Computed values

Cs2SiH6 (space group Fm-3m) | r2SCAN | hole mass (harmonic mean over directions): 2.029 m_e
BaBe2MgB2O6F2 (space group P-3) | PET-OMat-S (machine-learned potential) | bulk modulus: 100 GPa
monoclinic Ga6N2P3Sb (space group Pm) | OFR2 | density of states within about 0.4 eV of the Fermi level: 0.090 states/eV per atom
rhombohedral Ca4CdPb2 (space group R-3m) | PBEsol | bulk modulus: 33 GPa